According to LAK on r2SCAN geometries, an O atom (bonded to 1 In and 2 Ga at 1.83 to 2.12 Å) in amorphous InGaO_x (In/Ga = 1/1) (pristine, quenched model 4) (remark: such values missed their lab check; a learned potential made the glass) has a ¹⁷O quadrupole coupling C_Q (eQV_zz/h) of 5.63 MHz.

According to rev-vdW-DF2, the Si₂H₆/cubic TaN(100) adsorption system (bare surface, distorted) (undissociated, 0.65 molecules/nm²) (remark: distant slab atoms move, so it may depend on the cell's size; the thin slab distorts; the surface is metastable, as it has a lower form; at best metastable, as a reacted form is lower in r2SCAN+rVV10) has a minimum Si-N distance between adsorbate Si and surface N of 1.76 angstrom.

According to HSE06 on r2SCAN geometries, an In atom (bonded to 5 O at 2.04 to 2.42 Å) in a-InGaZnO₄ (low density, 5.24 g/cc) (pristine, quenched model 1) (remark: such values missed their lab check, which had only other elements; a learned potential made the glass) has a ¹¹⁵In quadrupole coupling C_Q (eQV_zz/h) of 223 MHz.

According to ωB97M(2)//PBE0-D3(BJ), the gas-phase reaction Si(NEtMe)4 + NH3 → Si(NH2)(NEtMe)3 + HNEtMe (remark: not checked against measurements; the barrier from the reactants' complex may be much higher) has a Δ‡H (one step, 298 K, from separated reactants) of 166.5 kJ/mol.

At the optB88-vdW//rev-vdW-DF2 level, the surface reaction CH₂CC* → CHCC* + H* on the Si-terminated IrSi(011) surface (axes b < a < c) (remark: the same calculation in rev-vdW-DF2 missed its lab check) shows an intrinsic activation energy of the surface step, from the adsorbed reactant of 1.25 eV.

At the DD-PBE0 on r2SCAN+rVV10 geometries level, a (110)-oriented rock-salt SrO/BaO superlattice (2 and 2 cation planes in turn, stress-free, space group Pmmn) (remark: not checked against measurements) shows a computed band gap of 4.30 eV.

According to PBE0-D3(BJ), the gas-phase reaction SiCl3I → SiCl2I + Cl has a reaction enthalpy for bond cleavage at 298 K of 430.1 kJ/mol and a ΔS of reaction at T = 298 K and p = 1 bar of 151 J/(mol K).

According to RPBE//rev-vdW-DF2, the reaction AlI3* → AlI2* + I* on Al/Rh-terminated RhAl(110) (remark: it probably has a faster way to split; no saddle, as the path falls straight to the products; the top lies below the separated reactants or products) has a top of the proposed energy profile, referenced to the adsorbed reactant of -0.25 eV and a top of the proposed energy profile, with the gas-phase reactant as the zero of energy of -1.84 eV.

According to r2SCAN+rVV10, Sn single atom + V_S(top) in free-standing GaS monolayer (adsorption site on approach from below) (remark: this method missed its lab check) has a height relative to the layer mid-plane (negative below) of -4.36 angstrom.

At the transition-state theory on rev-vdW-DF2//r2SCAN+rVV10 (no better than guessing on published processes) level, the initial uptake of SiH2I2 with no inhibitor on (2×1)-reconstructed Si(100) with each dimer atom capped by a single H compared with amorphous SiO₂ bearing 4.1 OH/nm² (precursor supplied at 10 Pa) (remark: this method missed its lab check on sticking probabilities; first steps on ideal surfaces, not a film's selectivity; one patch of a glass that a learned potential made; the limits are for a further step that takes 1 s or no time; the slab has a lower form; this approach missed its lab check on selectivity; uptake on H-terminated Si is rough) shows a lower limit of log₁₀[r_uptake(H-terminated Si)/r_uptake(SiO₂)] at 250 °C of -7.2, a lower limit of log₁₀[r_uptake(H-terminated Si)/r_uptake(SiO₂)] at 400 °C of -5.3, a lower limit of log₁₀[r_uptake(H-terminated Si)/r_uptake(SiO₂)] at 550 °C of -4.2, an upper limit on the base-10 logarithm of the ratio of precursor uptake rates on hydrogen-passivated silicon versus SiO₂ at 250 °C of -5.4, an upper limit on the base-10 logarithm of the ratio of precursor uptake rates on hydrogen-passivated silicon versus SiO₂ at 400 °C of -3.9 and an upper limit on the base-10 logarithm of the ratio of precursor uptake rates on hydrogen-passivated silicon versus SiO₂ at 550 °C of -3.0.

According to RPBE ΔSCF on r2SCAN+rVV10 geometries, a surface Ir atom (bonded to 9 Ir, and to C and Al of the adsorbate; 0.2 Å above the adsorbate-free surface's top heavy atom) beside intact adsorbed AlMe2(OiPr) on bare Ir(111) (coverage 0.98 per nm²) (remark: its lab check passed, but had no case like this; partly dissociated, with a bond stretched by over 18%) has an E_B(Ir 4f7/2) (E_F = 0, calibrated to one experimental line) of 60.54 eV and a XPS chemical shift of Ir 4f7/2 from the substrate component of -0.27 eV.

According to PBEsol ΔSCF on r2SCAN+rVV10 geometries, a Zr atom (bonded to 4 N, and to 3 Rh of the surface) of intact adsorbed Zr(NMe2)4 on uncovered (111) face of rhodium (coverage 1.01 × 10¹⁴ cm⁻²) (remark: its lab check passed, but had no case like this; its calibration, in a metal, may not carry over; less sure for a transition metal in a compound) has an E_B(Zr 3d5/2) (E_F = 0, calibrated to one experimental line) of 179.75 eV.

According to scalar-relativistic Hartree-Fock, the isolated neutral He–Kr diatomic system (lowest-energy state found, zero impact parameter, as a function of c.m. collision energy) (remark: the same calculation in r2SCAN missed its lab check on noble gases' repulsion below 80 eV) has a distance of closest approach at 1000 eV of 0.2414 angstrom and a distance of closest approach at 3000 eV of 0.1377 angstrom.

According to CCSD(T)//ωB97X-D3(BJ), the F-loss channel forming SSF⁻ in DEA to gaseous S₂F₂ (parent molecule: disulfur difluoride) (remark: not checked against measurements) has an E_th (thermochemical, 0 K) of 1.11 eV.

According to r²SCAN, a Ga atom (bonded to 4 O; 3.78 Å from the defect) at interstitial H (charge -1; as a hydroxyl; nearest metals Ga at 2.5 Å, In at 2.7 Å, In at 3.0 Å, In at 3.0 Å and In at 3.3 Å) in amorphous In-Ga-Zn-O (In:Ga:Zn = 3:1:1) (remark: such values missed their lab check; a learned potential made the glass; it may ionize in a larger cell; metals trap two of the electrons, and in HSE06 such forms are almost never as stable as charge +1; includes a lasting rearrangement of the glass; the sign means little, as η is near 1) has a ⁷¹Ga C_Q of -23.6 MHz and a quadrupole asymmetry parameter η of 0.94.

At the r2SCAN+rVV10//rev-vdW-DF2 level, SiIN(C(CH₃)(NCH(CH₃)₂))(CH(CH₃)₂) adsorbed on the Si termination of CoSi₂(111) (remark: the same calculation in rev-vdW-DF2 missed its lab check) shows a formation energy relative to CH₄(g), NH₃(g), SiH₄(g), HI(g) and H₂(g) of 4.28 eV.

According to r²SCAN, amorphous indium zinc oxide (1:3 In:Zn) with one O replaced by F (charge -1, as a fluoride ion, with two electrons trapped near it, with F bonded to In at 2.10 Å, Zn at 2.30 Å, Zn at 2.33 Å, Zn at 2.34 Å) (remark: a learned potential made the glass; in a larger cell the conduction band may take its electrons) has a highest local vibrational mode frequency of the defect (harmonic, frozen host) of 390 cm-1 and an atoms-in-molecules (AIM) charge on that fluorine atom of -0.80 e.

At the DLPNO-CCSD(T)/CBS//B3LYP-D4 plus ωB97M-V/SMD solvation level, the formation of HCl and SiH(OH)(SiH₃)₂ from H₂O and SiHCl(SiH₃)₂ in aqueous solution (un-ionized molecules at 1 M in pure water, without explicit solvation) (remark: checked against only a few measurements) shows a reaction Gibbs energy Δ_rG at 25 °C of 18.2 kJ/mol.

According to ωB97X-D3(BJ), gaseous TiF2(OH)⁺ (singlet, cation of: difluoro(hydroxo)titanium) has a Hirshfeld charge on Ti of 1.22 e, a per-atom F Hirshfeld charge of -0.13 e and a total Hirshfeld charge on the hydroxido ligand of 0.04 e.

At the ωB97X-D3(BJ) level, gaseous SOCl (name: chlorooxosulfur) shows a harmonic normal-mode frequency no. 1 of 3 counted from the lowest of 320 cm-1, a harmonic normal-mode frequency no. 2 of 3 counted from the lowest of 521 cm-1 and a harmonic normal-mode frequency no. 3 of 3 counted from the lowest of 1221 cm-1.

According to r²SCAN, an O atom (bonded to 1 In, 1 Ga and 2 Zn at 1.90 to 2.22 Å) in amorphous In-Ga-Zn-O (In:Ga:Zn = 2:2:1) (pristine, quenched model 7) (remark: such values missed their lab check; a learned potential made the glass) has a ¹⁷O quadrupole coupling C_Q (eQV_zz/h) of 1.21 MHz and a quadrupole asymmetry parameter η of 0.56.

At the PBE0-D3(BJ)//ωB97X-D3(BJ) level, the gas-phase dissociation C4F10 → n-C3F7 + CF3 (parent molecule: decafluorobutane) (remark: not checked against measurements) shows a bond strength (BDE, 0 K) of 3.58 eV.

At the HSE06 ΔSCF on r2SCAN+rVV10 geometries level, a C atom (in C4F6; bonded to 2 C and F) of reacted hexafluorobutadiene (turned into C5H3F6 (with CH3 from the slab, on Si)) on α-cristobalite SiO2(101) with 2.4 OSiMe3 and 2.4 OH per nm² (coverage 0.61 per nm²) (remark: not checked against measurements; one of several forms of this termination; other products may be lower) shows a core-level C 1s binding-energy shift (relative to C bonded to 2 C and F in gaseous C4F6) of -1.84 eV.

At the transition-state theory on r2SCAN+rVV10 level, the reaction HfCpCl3 → C5H4Cl3Hf* + H* (by C-H scission; HfCpCl3 = trichloro(cyclopentadienyl)hafnium) at a full inhibitor layer of acetic acid (bound by AcOH → C2H3O2* + ½ H2; 7.4 per nm²), less one molecule per cell, on clean (110) facet of W (1.48 nm² slab cell, gas phase at 10 Pa) (remark: not checked against measurements; from a constrained structure, not a true saddle; with estimated vibrations) shows a lg(A/s⁻¹) for the forward reaction of the adsorbed reactant, T = 250 °C of 12.2 and a log10(k/s⁻¹) from the adsorbed state at 250 °C of -23.4.

At the r²SCAN level, a germanium–hydrogen defect pair (Ge_Si–Hᵢ) in beta-silicon nitride in #176 (charge -1, Cs symmetry, local vibrational mode: the 2nd highest of 2, a bend or wag of H across its bond to N) (remark: may lie within the host's longitudinal optical band) shows a fraction of the mode's kinetic energy localized on the defect's H atom of 0.47, a fraction of the mode's kinetic energy on one N atom 1.01 Å from the defect H atom of 0.41 and a vibration angle of the defect's H atom with respect to the c-axis of 90 deg.

According to r2SCAN on r2SCAN+rVV10 geometries, a Si atom (in C6H14NSi; bonded to N, and to O and 2 Ru of the surface) of reacted SiH3(NiPr2) (split into C6H14NSi (on O and Ru) and 3 × H (on Ru)) on Ru(0001) surface with a 1/4 ML p(2×2) oxygen adlayer in hcp hollow sites (coverage 0.99 × 10¹⁴ cm⁻²) (remark: other products may be lower) has a Bader atomic charge q(Si) in the electronic ground state of 2.27 e, a Bader atomic charge q(Si) in the core-hole final state, hole charge counted of 1.73 e and a change in adsorbate Bader electron population from the ground state to the core-hole state (overestimates electron transfer) of 1.39.

According to scalar-relativistic r2SCAN, an isolated pair of neutral Kr and Ag atoms (lowest electronic state found, spin-unrestricted) has a ⟨S²⟩(R = 2.2 Å) of 0.75, a ⟨S²⟩(R = 2.4 Å) of 0.75, a ⟨S²⟩(R = 2.6 Å) of 0.75, a ⟨S²⟩(R = 2.8 Å) of 0.75 and a ⟨S²⟩(R = 3 Å) of 0.75.

According to harmonic transition-state theory on rev-vdW-DF2, the surface reaction CHOH* → HCO* + H* on the Si-terminated PtSi(011) surface (axes b < a < c) (remark: this method missed its lab check on barriers) has a log10 of the forward rate constant in s⁻¹ at 200 °C of 9.9, a log10 of the forward rate constant in s⁻¹ at 300 °C of 10.4, a log10 of the forward rate constant in s⁻¹ at 400 °C of 10.7 and a log10 of the site-normalized backward rate constant in s⁻¹ at unit coverages, 300 °C of 4.2.

At the r²SCAN level, Sn at the coincidence interface of Cu(111) with β-Si3N4(0001) (most stable site, one solute atom per 0.50 nm², matched at 9:1 surface cells, rotated by 0°, Si3N4 strained by -0.3% and -0.3%) (remark: an idealized interface, with no sites tried inside the Si3N4) shows a shortest Sn-Cu distance from the solute of 2.55 angstrom, a shortest Sn-N distance from the solute of 3.39 angstrom, a Bader partial charge of the Sn impurity atom of 0.38 e and a Voronoi cell volume of the Sn solute of 14.7 Å^3.

According to PBE0-D3(BJ)//ωB97X-D3(BJ), the gas-phase dissociative ionization e⁻ + chd → C6H7⁺ (SMILES [CH]1C=CC=CC1) + H + 2 e⁻ (parent molecule: 1,3-cyclohexadiene) has an E_th (thermochemical, 0 K) of 9.71 eV.

According to r2SCAN on HSE06 geometries, Mg on Hf's site next to interstitial H in monoclinic HfO2 in P21/c (charge 0, spin 1/2, about C1 symmetry, nucleus: H with 1 O at 0.99 Å, 1 Mg at 2.09 Å and 1 Hf at 2.48 Å, part of the defect, 2.93 Å from the atom with the most spin) (remark: this charge is never the stable one) has an isotropic component of the ¹H hyperfine tensor of -0.59 MHz, a ¹H anisotropic hyperfine constant b (A∥ = a + 2b) of 2.19 MHz and an integrated spin magnetization in the atom's Voronoi volume of 0.000 electrons.

At the r2SCAN+rVV10 level, one CH4 molecule in Si₃₂C₁₆O₄₈H₃₂ supercell representing OSG (SiCOH) with one CH₂ bridge per three oxygen bridges (saddle point at one simulation cell's bottleneck, Si8C3O5 ring, centered 1.76 Å from the closest atom of the pristine glass, closest contact H···H = 1.90 Å) (remark: the glass is a bond-switching model) shows a rigid-host harmonic frequency ω of guest mode 7 (in descending order of frequency) of 1330 cm-1, a rigid-host harmonic frequency ω of guest mode 8 (in descending order of frequency) of 1330 cm-1, a rigid-host harmonic frequency ω of guest mode 9 (in descending order of frequency) of 1310 cm-1, a rigid-host harmonic frequency ω of guest mode 10 (in descending order of frequency) of 410 cm-1, a rigid-host harmonic frequency ω of guest mode 11 (in descending order of frequency) of 360 cm-1 and a rigid-host harmonic frequency ω of guest mode 12 (in descending order of frequency) of 290 cm-1.